{"compound": "Rh(C2H4)(PF3)2 adsorbate on Rh(111)", "method": "rev-vdW-DF2", "Bader charge on the adsorbate (net) [e]": -0.10, "adsorbate-induced work function change, one adsorbate per 1.57 nm² [eV]": -0.01, "highest harmonic wavenumber of the adsorbate [cm⁻¹]": 3108}
{"compound": "N2 on CO/Ru(0001) at a precoverage of 7.9 CO/nm²", "system": "1.02 nm² cell", "method": "rev-vdW-DF2", "Bader charge on the adsorbate (net) [e]": -0.12, "ΔWF on adsorption [eV]": 0.29, "highest harmonic wavenumber of the adsorbate [cm⁻¹]": 2193}
{"compound": "adsorbed AlCl3 on alpha-quartz SiO2(0001), 9.7 geminal SiOH/nm²", "system": "coverage 0.70 per nm², intact", "method": "r2SCAN+rVV10", "Bader charge on the adsorbate (net, positive for electron loss) [e]": 0.03, "E_vac(after adsorption) − E_vac(before adsorption) [eV]": 0.61}
{"compound": "MoO(CH3) adsorbate on Mo(110)", "method": "rev-vdW-DF2", "Bader charge on the adsorbate (net) [e]": -1.09, "adsorbate-induced work function change, one adsorbate per 1.12 nm² [eV]": -0.47, "highest harmonic wavenumber of the adsorbate [cm⁻¹]": 2972}
{"compound": "AlH2 adsorbate on Pt(111)", "method": "rev-vdW-DF2", "remark": "a bond is so stretched that an adsorbate may be little more than its pieces", "Bader charge on the adsorbate (net) [e]": 1.37, "adsorbate-induced work function change, one adsorbate per 1.29 nm² [eV]": -0.60, "highest harmonic wavenumber of the adsorbate [cm⁻¹]": 1958}
{"compound": "Ir(211) with adsorbed SiH2OC(CH3)(CHC(CH3)(O))", "method": "rev-vdW-DF2", "remark": "a pose with a barely broken bond is lower; some starts fell apart, so it may be short-lived", "Bader charge on the adsorbate (net) [e]": 0.34, "adsorbate-induced work function change, one adsorbate per 1.09 nm² [eV]": -0.91, "highest harmonic wavenumber of the adsorbate [cm⁻¹]": 3062}
{"compound": "B2H6 adsorbed on Si(111), with one CH3 on each top Si atom", "system": "coverage 0.87 per nm², intact", "method": "r2SCAN+rVV10", "Bader charge on the adsorbate (net, positive for electron loss) [e]": -0.01, "E_vac(after adsorption) − E_vac(before adsorption) [eV]": 0.01}
{"compound": "OSiO adsorbed on the (110) facet of Al3Ti with Al as the terminating layer", "method": "rev-vdW-DF2", "remark": "the surface itself rearranges", "Bader charge on the adsorbate (net) [e]": -2.61, "adsorbate-induced work function change, one adsorbate per 1.4 nm² [eV]": -0.12, "highest harmonic wavenumber of the adsorbate [cm⁻¹]": 660}
{"compound": "octafluorocyclobutane adsorbed on TiN(111), with a full layer of O in the places of the next N", "system": "coverage 1.08 per nm², intact", "method": "r2SCAN+rVV10", "remark": "an idealized termination", "Bader charge on the adsorbate (net, positive for electron loss) [e]": -0.02, "adsorbate-induced work-function shift, Δφ [eV]": -0.03}
{"compound": "SiHI adsorbed on Co/Si-terminated CoSi(100)", "method": "rev-vdW-DF2", "remark": "a bond is so stretched that an adsorbate may be little more than its pieces", "Bader charge on the adsorbate (net) [e]": -0.07, "adsorbate-induced work function change, one adsorbate per 1.17 nm² [eV]": 0.10, "highest harmonic wavenumber of the adsorbate [cm⁻¹]": 1694}